Calculated properties

Compound & System & Functional & Remark & Barrier of the easiest single hop [eV] \\
\hline
platinum interstitial in amorphous Ru$_{50}$Zr$_{50}$ & relaxed from the largest voids, mean over sites & PBEsol on r2SCAN geometries & the same calculation in r2SCAN missed its lab check; a learned potential made the glass; single hops understate the barrier to diffusion & 1.21 \\